DFT results

Compound  Method  Remark  Computed bandgap energy with band tails omitted [eV]
Ge<sub>0.38</sub>Sb<sub>0.14</sub>Te<sub>0.322</sub>S<sub>0.158</sub> glass  r2SCAN+D3  a learned potential made the glass  1.110